compound; space group; case; functional; remark; result
low quartz (silica); -; defect pair of Cu at an interstitial site and substitutional B on the Si site, net spin 1 μB at charge -1 and 0 μB at charge -2, in a metastable form at charge -1; DFT (r2SCAN); "it has rearranged away from the named sites; one charge is never the lowest (negative U); such energies were too low in their lab check"; "classical (Franck-Condon) emission energy for radiative electron capture at charge -1 1.56 eV; vertical defect-to-conduction-band transition energy, initial charge -2 3.72 eV; vertical optical emission energy, defect to valence band, charge -2 before capture 2.89 eV; vertical optical ionization energy, hole to the valence band, initial charge state -1 5.05 eV"
zirconium silicate (ZrSiO4); I4_1/amd; O vacancy, net spin 0 μB at charge +2 and 1 μB at charge +1; DFT (r2SCAN); "one charge is never the lowest (negative U); such energies were too low in their lab check"; "classical (Franck-Condon) emission energy for radiative electron capture at charge +2 0.81 eV; vertical defect-to-conduction-band transition energy, initial charge +1 5.00 eV; vertical optical emission energy, defect to valence band, charge +1 before capture 0.24 eV; vertical optical ionization energy, hole to the valence band, initial charge state +2 4.43 eV"
cubic yttria; Ia-3; substitutional Ni on the Y site, on the Y site with 6 O neighbours at a mean 2.28 Å, net spin 1 μB at charge -2 and 0 μB at charge -3, in a metastable form at charge -2; DFT (r2SCAN); "it has rearranged away from the named sites; the host also self-traps holes; such energies were too low in their lab check"; vertical optical emission energy, defect to valence band, charge -3 before capture 2.95 eV
monoclinic HfO2; P21/c; vacancy of Hf next to interstitial H, net spin 1 μB at charge 0 and 0 μB at charge -1; DFT (r2SCAN); such energies were too low in their lab check; classical (Franck-Condon) emission energy for radiative electron capture at charge 0 2.22 eV
2H-aluminum nitride; -; defect pair of an Al vacancy and substitutional Ga on the Al site, net spin 3 μB at charge 0 and 2 μB at charge -1; DD-r2SCAN; such values missed their lab check; "classical (Franck-Condon) emission energy for radiative electron capture at charge 0 3.43 eV; vertical defect-to-conduction-band transition energy, initial charge -1 4.86 eV; vertical optical emission energy, defect to valence band, charge -1 before capture 1.78 eV; vertical optical ionization energy, hole to the valence band, initial charge state 0 3.22 eV"
rock-salt magnesium oxide; -; substitutional Re on the Mg site, net spin 1 μB at charge 0 and 0 μB at charge -1; HISS; such values missed their lab check; "classical (Franck-Condon) emission energy for radiative electron capture at charge 0 0.24 eV; vertical defect-to-conduction-band transition energy, initial charge -1 2.72 eV; vertical optical emission energy, defect to valence band, charge -1 before capture 5.09 eV; vertical optical ionization energy, hole to the valence band, initial charge state 0 7.57 eV"
monoclinic ZrO2; P21/c; interstitial N, net spin 1 μB at charge -2 and 0 μB at charge -3; DFT (r2SCAN); "one charge is never the lowest (negative U); the host also self-traps holes; such energies were too low in their lab check"; "vertical optical emission energy, defect to valence band, charge -3 before capture 0.68 eV; vertical optical ionization energy, hole to the valence band, initial charge state -2 3.80 eV"
β-silicon nitride; P6_3/m; defect pair of Si on the N site and substitutional Al on the Si site, on the N site with 3 Si neighbours at a mean 1.74 Å, net spin 1 μB at charge -1 and 0 μB at charge -2; hybrid DFT (HSE06); "one charge is never the lowest (negative U); the pair isn't bound at some charges; such energies were too low in their lab check"; "classical (Franck-Condon) emission energy for radiative electron capture at charge -1 1.31 eV; vertical defect-to-conduction-band transition energy, initial charge -2 3.32 eV; vertical optical emission energy, defect to valence band, charge -2 before capture 2.45 eV; vertical optical ionization energy, hole to the valence band, initial charge state -1 4.46 eV"
4H-silicon carbide; P6_3mc; defect pair of a C interstitial and substitutional Sc on the Si site, on the quasi-cubic site of Si, net spin 0 μB at charge +3 and 1 μB at charge +2; hybrid DFT (HSE06); "the same atoms are lower as another defect; one charge is never the lowest (negative U); an unsure charge correction; such energies were too low in their lab check"; "classical (Franck-Condon) emission energy for radiative electron capture at charge +3 2.35 eV; vertical optical ionization energy, hole to the valence band, initial charge state +3 0.79 eV"
h-boron nitride; P6_3/mmc; B vacancy, net spin 1 μB at charge -2 and 0 μB at charge -3, in a metastable form at charge -2; hybrid DFT (HSE06); "an unsure charge correction; such energies were too low in their lab check"; "classical (Franck-Condon) emission energy for radiative electron capture at charge -2 0.66 eV; vertical defect-to-conduction-band transition energy, initial charge -3 2.63 eV; vertical optical emission energy, defect to valence band, charge -3 before capture 2.92 eV; vertical optical ionization energy, hole to the valence band, initial charge state -2 4.89 eV"
β-gallium(III) oxide; C2/m; defect pair of a Ga vacancy and substitutional Hf on the Ga site, on the Ga site with 4 O neighbours at a mean 1.84 Å and the Ga site with 4 O neighbours at a mean 1.84 Å, net spin 2 μB at charge 0 and 1 μB at charge -1; HISS; "it has rearranged away from the named sites; one charge is never the lowest (negative U); the host also self-traps holes; such values missed their lab check"; "vertical optical emission energy, defect to valence band, charge -1 before capture 1.15 eV; vertical optical ionization energy, hole to the valence band, initial charge state 0 4.03 eV"
hexagonal gallium nitride; -; defect pair of a N vacancy and substitutional B on the Ga site, net spin 1 μB at charge +2 and 0 μB at charge +1, in a metastable form at charge +1; HISS; "one charge is never the lowest (negative U); such values missed their lab check"; "classical (Franck-Condon) emission energy for radiative electron capture at charge +2 1.78 eV; vertical defect-to-conduction-band transition energy, initial charge +1 3.96 eV; vertical optical emission energy, defect to valence band, charge +1 before capture 0.10 eV; vertical optical ionization energy, hole to the valence band, initial charge state +2 2.28 eV"